{"formula": "Zr2Ru3Sb2", "sg": "R3m", "case": "(01-12) facet, 2 Sb termination above 2 Ru, from the bulk band edges", "xc": "r2SCAN", "E_vac − E_CBM [eV]": 3.9}
{"formula": "orthorhombic-I hafnia", "sg": "Pbca", "case": "(121) facet, O termination above 4 O, from the bulk band edges", "xc": "r2SCAN", "E_vac − E_CBM [eV]": 2.7, "experiment": "HfO2 (phase not stated): electron affinity 2.5 eV"}
{"formula": "cerium scandium borate (CeSc3(BO3)4)", "sg": "R32", "case": "(10-11) facet, 2 O termination above Sc, from the bulk band edges", "xc": "HSE06", "E_vac − E_CBM [eV]": 1.7}
{"formula": "KZnSb", "sg": "P63/mmc", "case": "(11-24) surface, ending in KZnSb over KZnSb, from the bulk band edges", "xc": "HSE06", "E_vac − E_CBM [eV]": 2.6}
{"formula": "In2TiO3", "sg": "Pnma", "case": "(101) facet, In termination above In and O, from the bulk band edges", "xc": "r2SCAN+U", "E_vac − E_CBM [eV]": 3.4}
{"formula": "pre-perovskite PTO", "case": "(100) facet, Pb (out of PbO) termination above O, O, O (out of PbO) and PbTi, from the bulk band edges", "xc": "r2SCAN", "E_vac − E_CBM [eV]": 2.6}
{"formula": "SrZnTi2O6", "sg": "C2/c", "case": "(001) facet, a half layer of O termination above a half layer of O, Ti, O, SrZn, O, Ti, 2 O, 2 O and Ti, from the bulk band edges", "xc": "r2SCAN", "E_vac − E_CBM [eV]": 2.6}
{"formula": "Bi2Fe2Ga2O9", "sg": "Pbam", "case": "(001) surface, ending in half a plane of Bi2O2 over 2 O, from the bulk band edges", "xc": "r2SCAN+U", "E_vac − E_CBM [eV]": 2.7}
{"formula": "langasite-type La3Zn3Ge2SbO14", "case": "(01-11) facet, O termination above Zn, from the bulk band edges", "xc": "r2SCAN", "E_vac − E_CBM [eV]": 3.5}
{"formula": "Sr6NbO8", "sg": "Fm-3m", "case": "(111) facet, a half layer of Sr termination above O, from the bulk band edges", "xc": "HSE06", "E_vac − E_CBM [eV]": 1.8}
{"formula": "CaHfSiO5", "sg": "C2/c", "case": "(100) facet, O termination above O and CaHfSiO, from the bulk band edges", "xc": "r2SCAN", "E_vac − E_CBM [eV]": 1.7}
{"formula": "BaSrMgSbP", "sg": "Cmc21", "case": "(010) facet, Ba termination above P, from the bulk band edges", "xc": "r2SCAN+rVV10", "E_vac − E_CBM [eV]": 1.2}
{"formula": "barium metasilicate (BaSiO3)", "sg": "C2/c", "case": "(11-1) facet, O (out of SiO) termination above O, Si (out of SiO) and O, from the bulk band edges", "xc": "r2SCAN", "E_vac − E_CBM [eV]": 1.4}
{"formula": "Ag2CdZn3Ga2S8", "sg": "P1", "case": "(010) surface, ending in CdZnS2 over GaS, from the bulk band edges", "xc": "HSE06", "E_vac − E_CBM [eV]": 4.0}
{"formula": "LiCa3OsO6", "sg": "R-3c", "case": "(01-12) facet, a half layer of LiCa termination above O, from the bulk band edges", "xc": "r2SCAN", "E_vac − E_CBM [eV]": 1.3}
{"formula": "K3Mo2Br9", "sg": "P63/m", "case": "(0001) facet, K termination above 3 Br, from the bulk band edges", "xc": "r2SCAN+U+rVV10", "E_vac − E_CBM [eV]": 3.4}